Calculated properties

GGA-PBEsol run on Pd3Al (space group P4/mbm, No. 127), Au at the Pd position (Au_{Pd}) (site 1 of 3), 1 in 24 finished: DOS within ~0.4 eV of E_F = 0.572 states/eV per atom
MACE-MPA-0 (machine-learned potential) run on TiIrPt (space group P63/mmc) finished: single-crystal elastic constant C44 = 70.11 GPa, Hill-averaged Poisson ratio = 0.361, polycrystalline P-wave velocity = 4.712 km s⁻¹, transverse wave speed c_T in a polycrystalline solid = 2.200 km s⁻¹, elastic-constant Debye temperature T_D = 298.6 K